compound	case	functional	remark	mean Born effective charge of K [e]	mean Born effective charge of Hf [e]	mean Born effective charge of O [e]
K-doped tetragonal (P42/nmc) HfO₂ with K on 6.25% of cation sites and compensating vacancies on 4.69% of O sites	relaxed lattice parameters and positions (zero stress), one Hf₃₀K₂O₆₁ SQS, no configurational averaging	r²SCAN+rVV10	the tetragonal cell is distorted, and is tetragonal only on average; the cell is held, and may deform if free	1.21	5.16	-2.58